Within MACE-MPA-0 (machine-learned potential), Co₄Pt₅Cu (P4/mmm) is found to have a G_VRH of 100.0 GPa, a modulus of elasticity (Hill average) of 261.2 GPa, an elastic stiffness constant C11 of 404.5 GPa, an elastic stiffness constant C12 of 107.8 GPa, an elastic stiffness constant C13 of 178.2 GPa and an elastic stiffness constant C33 of 290.5 GPa.
Within PET-OMAD-S (machine-learned potential), Sc₃RuAg₂ (P4/mmm) is found to have a G_VRH of 43.43 GPa, a modulus of elasticity (Hill average) of 113.6 GPa, an elastic stiffness constant C11 of 167.4 GPa, an elastic stiffness constant C12 of 62.36 GPa, an elastic stiffness constant C13 of 76.80 GPa and an elastic stiffness constant C33 of 125.1 GPa.